Calculated properties

At the HSE06 level, Al4GaAs5 (space group R3m, no. 160) shows an average volume per atom of 22.9 Å^3/atom.
According to r2SCAN, ThLi2S3 (space group C2/m, no. 12) has a computed band gap of 2.88 eV.
According to rev-vdW-DF2, NbS2 (space group R-3m, no. 166) has an average volume per atom of 19.3 Å^3/atom.
According to DFT (r2SCAN), Pd3Ni5O12 (space group R3, no. 146) (start: r²SCAN) has an Eg (r2SCAN starting point of G0W0) of 0.88 eV.
At the r2SCAN+rVV10, from the Fermi surface level, L10 AuCu (space group P4/mmm, no. 123) shows a directionally averaged Drude plasma energy of 8.81 eV.
According to the Bethe-Salpeter equation for an X-ray absorption spectrum (on r2SCAN's bands), SbNOF6 (space group P1, no. 1) has a BSE absorption cross-section at the first O K-edge peak of 9.79 Mb.
At the r2SCAN level, Ho3Tm (space group P-6m2) shows an average volume per atom of 31.1 Å^3/atom.
According to linear response in r2SCAN, Ti5Sc3C8 (space group R-3m, no. 166) has an electron-phonon coupling parameter λel-ph of 0.37.
At the r2SCAN+rVV10 level, Sr3PbTe4 (space group Pm-3m) shows a G of 23 GPa and an E of 57 GPa.
According to Boltzmann equation in r2SCAN+rVV10, HfAs2S2 (space group R-3m) has a r2SCAN BTE coherent share of κ_lat at 300 K of 0.00 % and an average frequency-normalised phonon broadening at 300 K from r2SCAN including dispersion interactions of 1.8 %.
According to r2SCAN+rVV10, the (100) surface of half-Heusler BiIrHf has an electron work function of 3.82 eV.
According to r2SCAN, Be2BAsSe2 (space group Cmc21, no. 36) (temperature: 300) has a maximum directional lattice thermal conductivity at 300 K from the Boltzmann transport equation with r2SCAN of 74.26 W m-1 K-1, a κL (avg., isotopically pure, 300 K, r2SCAN-BTE) of 105.89 W m-1 K-1, a relative weight of four-phonon processes in the scattering of heat-conducting phonons at 300 K (r2SCAN Boltzmann transport) of 5.5 %, a cutoff MFP giving half of the total lattice thermal conductivity at 300 K by the BTE with the r2SCAN meta-GGA of 161.1 nm, a phononic thermal conductivity κph parallel to the crystallographic a axis at 300 K from the BTE at the r2SCAN level of 57.02 W m-1 K-1 and a κL along b at 300 K (r2SCAN, phonon BTE) of 60.50 W m-1 K-1.
According to r2SCAN+rVV10 with independent particles and HSE06's gap, InBO2 (space group P-6m2, no. 187) has a polarization anisotropy of the absorption onset of 0.77 eV, an ε∞ (IPA) of 6.05, a theoretical maximum solar cell efficiency for a film 500 nm thick of 16.1 % and an optical absorption coefficient α at 589 nm of 8.59 per μm.
According to r2SCAN, MoWN4 (space group P-6m2, no. 187) has a K0 of 364 GPa.
According to HSEsol, CuRb3O2F2 (space group Immm, no. 71) has a computed band gap of 3.15 eV.
At the r2SCAN level, the (20-23) surface of WMoC2 (space group P-6m2) shows a specific surface energy of 3.75 J/m2.
At the derived from AMSET without the carriers' screening of phonons (r2SCAN's bands fitted to HSE06's, with spin-orbit coupling), and from the phonons' Boltzmann equation (r2SCAN+rVV10) level, CdHg2MgTe4 (space group I-42m, no. 121) shows a dimensionless figure of merit at 300 K, optimised over hole concentration, using the computed phonon thermal conductivity of 0.24.
According to AMSET without the carriers' screening of phonons (r2SCAN's bands fitted to HSE06's, with spin-orbit coupling), cinnabar-type HgSe (temperature: 600, bands: hse06, carriers: electrons, doping: 19) has an AMSET-calculated electron mobility μe at 600 K of 25 cm²/Vs, an electron drift mobility along the second-best axis at T = 600 K from AMSET of 20 cm²/Vs, a fraction of electron scattering due to polar phonons in the pure crystal at 600 K of 98 %, an electron POP scattering rate at 600 K (undoped crystal) of 177.2 per ps, an electron drift mobility μ computed using AMSET at a carrier density of 10¹⁹ cm⁻³ and 600 K of 25 cm²/Vs and a σ (AMSET, ne = 10¹⁹ cm⁻³, T = 600 K) of 40 S/cm.
According to HSE06+D3, Al2SeS2 (space group P3m1, no. 156) has an average volume per atom of 19.8 Å^3/atom.
According to PBEsol, NiTe2 (space group Pnma, no. 62) has an enthalpy of formation of -0.24 eV atom⁻¹. Experiment gives NiTe2 (P-3m1) a formation enthalpy of -21 kcal/mol, or -0.304 eV/atom (298 K).
According to r2SCAN, the (411) surface of Mg5In2Ga (space group I4/mcm) has a specific surface energy of 0.65 J/m2.
According to r2SCAN, W3KS3 (space group P63/m, no. 176) has an average volume per atom of 21.7 Å^3/atom.
According to r2SCAN, GaLaBaO4 (space group P212121, no. 19) has a K0 of 107 GPa.
According to r2SCAN+rVV10, ZnMgGe2P4 (space group I-4, no. 82) has an enthalpy of formation of -0.32 eV atom⁻¹.
According to r2SCAN+U, FeSrBa4Sb2O12 (space group Fmm2, no. 42) has an enthalpy of formation of -2.49 eV atom⁻¹.
According to HSE06, CsPaO3 (space group R-3) has a computed minimum direct band gap of 5.57 eV, a computed band gap with SOC of 5.26 eV, a D_calc of 6.23 g/cm^3 and a signed distance to the hull of all other phases (positive above) of 18 meV per atom.
According to r2SCAN+rVV10, TlSb3S5 (space group P21/c, no. 14) has an enthalpy of formation of -0.36 eV atom⁻¹.
At the AMSET without the carriers' screening of phonons (r2SCAN's bands fitted to HSE06's, with spin-orbit coupling) level, Ni3Mg2O8 (space group C2/m, no. 12) shows a hole mobility at 600 K (AMSET) of 1 cm²/Vs, a maximum p-type power factor at 600 K from AMSET of 3.6 μW/(cm K²), an AMSET thermopower at 600 K for 10¹⁹ cm⁻³ hole doping of 592 uV/K, a p-type zT_max at 600 K for an assumed κ_lat of 0.20, an AMSET-calculated p-type mobility at 600 K along the axis with the second-highest mobility of 1 cm²/Vs and an inverse hole lifetime due to polar phonons in the impurity-free crystal at 600 K of 272.8 per ps.
According to r2SCAN, NbTiDyCaO4N2 (space group Pc, no. 7) (remark: without LO-TO splitting) has a maximum zone-center phonon frequency (no LO-TO splitting) of 891 cm-1.
According to r2SCAN, Gd2S3-type Y2O3 (space group Pnma) has a total magnetic moment per atom of 0.00 μ_B/atom.
At the r2SCAN level, the (100) surface of LaTiO2N (space group Ima2) (remark: may be polar) shows a specific surface energy of 2.86 J/m2.
According to anisotropic Eliashberg theory in r2SCAN, La2SiO (space group P4/nmm, no. 129) (spin-orbit: if heavy) has a Tc (anisotropic Eliashberg, r2SCAN, any SOC correction included) of 0.2 K.